Compound & Symmetry & Functional & Remark & Total energy with respect to the P3m1 structure [meV per atom] \\
\hline
AuPbBi & F-43m, #216 & TM & doubtful: it includes the strain energy of another functional's geometry & -55.83 \\
sphalerite (ZnS) & - & rVV10 & - & -1.08 \\